[r²SCAN+rVV10] HfF4(100) surface, reaction Hf* + 4 F* + 4 HCOOH(g) → Hf vacancy + Hf(HCOO)4(g) + 4 HF(g) at a top Hf atom (originally bonded to 6 F), 1.52 nm² surface cell (remark: this method missed its lab check on which materials etch): overall reaction energy per atom removed = 4.24 eV
[RPBE//r²SCAN+rVV10] bulk crystalline Al2O3 in R-3c, etch reaction 1/2 Al2O3(s) + 3 HCl(g) + TMEDA(g) → AlCl3(TMEDA)(g) + 1.5 H2O(g) (TMEDA = tetramethylethylenediamine) (remark: only r2SCAN+rVV10 has a lab check's verdict): overall reaction energy per atom removed = -0.42 eV